At the hybrid DFT (HSE06) level, Sc₂CO [R3̄m] shows a limited conduction-band DOS effective mass from HSE06 of 0.73 m₀.
According to hybrid DFT (HSE06), InAlS₂ [I4/mcm] has a limited conduction-band DOS effective mass from HSE06 of 0.23 m₀.